InFeF3 in Pm-3m by PBEsol+DMFT -> largest screened d-shell local moment in the paramagnetic phase 3.913 Bohr magnetons, highest instantaneous on-site magnetic moment of the d electrons 3.925 Bohr magnetons
VHf2Ge2 in P4/mbm, no. 127 by PBEsol+DMFT -> largest screened d-shell local moment in the paramagnetic phase 0.534 Bohr magnetons, highest instantaneous on-site magnetic moment of the d electrons 1.975 Bohr magnetons, QP mass enhancement 1.371
Ni2MgO4 in I41/amd, no. 141, Ca substitutional on Mg, 1 in every 4 substituted by PBEsol+DMFT -> largest screened d-shell local moment in the paramagnetic phase 0.988 Bohr magnetons, highest instantaneous on-site magnetic moment of the d electrons 1.371 Bohr magnetons
TaRuCoZn in F-43m by PBEsol+DMFT -> largest screened d-shell local moment in the paramagnetic phase 0.059 Bohr magnetons, highest instantaneous on-site magnetic moment of the d electrons 1.419 Bohr magnetons, QP mass enhancement 1.243
NiTeO2 in R-3m, no. 166, F substitutional on O, 1 in every 16 substituted by PBEsol+DMFT -> largest screened d-shell local moment in the paramagnetic phase 1.872 Bohr magnetons, highest instantaneous on-site magnetic moment of the d electrons 1.909 Bohr magnetons
SrCoGe2 in R-3m, (11-20) surface, 6.0 Å film by PBEsol+DMFT -> largest screened d-shell local moment in the paramagnetic phase 0.663 Bohr magnetons, highest instantaneous on-site magnetic moment of the d electrons 1.459 Bohr magnetons, QP mass enhancement 1.745
AlNi4V in C2/m, no. 12 by PBEsol+DMFT -> largest screened d-shell local moment in the paramagnetic phase 0.311 Bohr magnetons, highest instantaneous on-site magnetic moment of the d electrons 1.908 Bohr magnetons, QP mass enhancement 1.419
Ir6CrTi in P4/mmm, no. 123, neutral Cr-site vacancy, supercell size: 32 atoms by PBEsol+DMFT -> largest screened d-shell local moment in the paramagnetic phase 0.434 Bohr magnetons, highest instantaneous on-site magnetic moment of the d electrons 2.121 Bohr magnetons
W3V in Immm, no. 71 by PBEsol+DMFT -> largest screened d-shell local moment in the paramagnetic phase 0.103 Bohr magnetons, highest instantaneous on-site magnetic moment of the d electrons 1.785 Bohr magnetons, QP mass enhancement 1.067
Ni3AgSn2Sb in Cm, (010) surface, 4.1 Å film by PBEsol+DMFT -> largest screened d-shell local moment in the paramagnetic phase 0.142 Bohr magnetons, highest instantaneous on-site magnetic moment of the d electrons 0.983 Bohr magnetons, QP mass enhancement 1.421
Co2Fe in C2/m, no. 12 by PBEsol+DMFT -> largest screened d-shell local moment in the paramagnetic phase 2.162 Bohr magnetons, highest instantaneous on-site magnetic moment of the d electrons 2.535 Bohr magnetons
RhMgSr2O6 in R-3, no. 148, Na substitutional on Sr, 1 in every 6 substituted by PBEsol+DMFT (remark: not the ground state) -> largest screened d-shell local moment in the paramagnetic phase 1.181 Bohr magnetons, highest instantaneous on-site magnetic moment of the d electrons 1.886 Bohr magnetons
WMnCa2N4 in Pmn21, no. 31, neutral Ca antisite on the Mn site, supercell size: 32 atoms by PBEsol+DMFT -> largest screened d-shell local moment in the paramagnetic phase 4.699 Bohr magnetons, highest instantaneous on-site magnetic moment of the d electrons 4.733 Bohr magnetons
Ti2IrCo in R-3m, Pt substituting for Co, 1 in 8 by PBEsol+DMFT -> largest screened d-shell local moment in the paramagnetic phase 0.982 Bohr magnetons, highest instantaneous on-site magnetic moment of the d electrons 1.603 Bohr magnetons
Ni2Sc3Mg(110) surface in P4/mmm, no. 123, slab thickness = 4.4 Å by PBEsol+DMFT -> largest screened d-shell local moment in the paramagnetic phase 0.033 Bohr magnetons, highest instantaneous on-site magnetic moment of the d electrons 1.010 Bohr magnetons, QP mass enhancement 1.035
Cs2MoBr6 in Fm-3m by PBEsol+DMFT -> largest screened d-shell local moment in the paramagnetic phase 1.913 Bohr magnetons, highest instantaneous on-site magnetic moment of the d electrons 2.341 Bohr magnetons